Formula; Space group; System; Functional; Orientationally averaged effective hole mass (harmonic average) [m_e]
dibismuth tritelluride; R-3m; two-dimensional crystal, 1 layer; DFT (LDA); 0.510
ordered Sc0.5In0.5N; P3m1; -; DFT (LDA); 0.562